Computed values

We ran HSE06+D3 on a two-dimensional crystal of Mn2PbI6 (No. 12) (number of layers: 1) and found that its E_vac − E_CBM is 3.04 eV.

We ran HISS on TaS2 (No. 166) and found that its density of states N(E) averaged over approximately EF ± 0.4 eV is 0.351 states/eV per atom.

When nitrogen on the carbon site (NC) (site 2 of 5) in Si8C7Ge (No. 25) (sublattice concentration 1/14) is calculated with r2SCAN-L (remark: doubtful: it includes the strain energy of another functional's geometry), the energy of substitution is 0.14 eV.

We ran optPBE-vdW on Bi2Sc6SbSe3 (No. 12) and found that its density of states N(E) averaged over approximately EF ± 0.4 eV is 0.547 states/eV per atom and its alloy formation enthalpy from the R-3m parent compounds Sc2BiSe and Sc2SbSe is 1.354 meV atom⁻¹.

We ran GGA-PBEsol on ZnCaBaAs2(1 1 0) surface (No. 36) (film thickness 16.7 Å) and found that its surface formation energy is 0.90 J/m2.

We ran vdW-DF3-opt2 on nitrogen on the boron site (NB) in Pt3CaB (No. 187) (sublattice concentration 1/6) and found that its density of states N(E) averaged over approximately EF ± 0.4 eV is 0.307 states/eV per atom.

When the (100) surface of NaAgN2O4 (Fdd2) (5.8 Å film) is calculated with GGA-PBEsol (remark: doubtful: the cells may differ in a second way, such as a distortion that only some of them made, so their differences needn't come from the stated change), the E_vac − E_CBM is 3.67 eV.

We ran HSE on SnGeTe2(1 0 0) surface (No. 43) (film thickness 10.8 Å) and found that its calculated Eg (direct) is 0.511 eV.

We ran GGA-PBEsol on zinc on the sodium site (ZnNa) (site 2 of 2) in LiNa3I4 (No. 65) (sublattice concentration 1/12) and found that its cell spin magnetic moment is 1 μB and its maximum local spin moment is 0.457 μB.

When Al3Mn4Ta(1 1 0) surface (No. 123) (film thickness 8.5 Å) is calculated with HISS, the net spin moment is 1.68 μ_B/atom.

We ran r2SCAN+SOC on Au5Ag6In3 (P3m1) (remark: doubtful: it includes the strain energy of another functional's geometry) and found that its formation energy is 0.02 eV per atom.

We ran SevenNet-0 (machine-learned potential) on SnBa4GeO8 (No. 6) and found that its average volume per atom is 19.5 Å^3/atom.

When lead on the gallium site (PbGa) (site 2 of 3) in AlGaO3 (No. 8) (sublattice concentration 1/9) is calculated with mTASK, the cell spin magnetic moment is 1 μB and the maximum local spin moment is 0.295 μB.

We ran r2SCAN+rVV10 on MgCdO2 (Pmmn) and found that its calculated bandgap is 1.71 eV.

We ran vdW-DF2 on Zn2IrMg (No. 119) and found that its density of states N(E) averaged over approximately EF ± 0.4 eV is 0.416 states/eV per atom.

When strontium on the rubidium site (SrRb) in ZrCu2Rb2S4 (No. 2) (sublattice concentration 1/6) is calculated with PET-MAD-S 1.6 (machine-learned potential), the energy of substitution is -0.80 eV.

We ran HSE on PdCoLaP2(1 1 0) surface (No. 129) (film thickness 4.1 Å) (remark: doubtful) and found that its calculated Eg (direct) is 0.589 eV.

When gold on the niobium site (AuNb) in monoclinic NbAlO4 (sublattice concentration 1/6) is calculated with AM05 (remark: doubtful: it includes the strain energy of another functional's geometry), the energy of substitution is 12.12 eV.

We ran GGA-PBEsol on a (110) film of Nb2RuTe4 (about 11 Å thick (on the ordered crystal's own axes), with Se for the outermost Te) and found that its calculated bandgap is 0.00 eV.

When SnCu6O8 (No. 225) is calculated with DFT-LDA, the density of states N(E) averaged over approximately EF ± 0.4 eV is 0.424 states/eV per atom.

When a film, in (101) orientation, of PdPt2Fe3 (~10 Å thick ({301} of the parent tetragonal lattice), outermost Pt replaced by Ag) is calculated with r²SCAN, the net spin moment is 1.73 μ_B/atom.

We ran rev-vdW-DF2 on In2Te4S (No. 12) and found that its electron effective mass is 0.11 m₀.

When SnCu4Ag (No. 216) is calculated with SOGGA, the density of states N(E) averaged over approximately EF ± 0.4 eV is 0.362 states/eV per atom.

When antimonselite (Sb2Se3) is calculated with DFT-LDA, the calculated Eg (direct) is 0.791 eV. Experimentally, it has a smallest direct gap of 1.17 eV (orthorhombic, 298 K).